An oxygen atom occupying a carbon lattice site in rock salt CTa (1 in 16) was studied in PBEsol, where its density of states N(E) averaged over approximately E$_F$ ± 0.4 eV equals 0.297 states/eV per atom.
Within LDA, tetragonal In$_2$SSe$_3$Zn$_2$ (P4/mmm, tetragonal) (remark: doubtful: the cell and its end members may not have kept one structure) is found to have an alloy formation enthalpy from the Pm$\bar{3}$m parent compounds In$_4$Se$_3$S and Zn$_4$Se$_3$S of 8.022 meV atom⁻¹.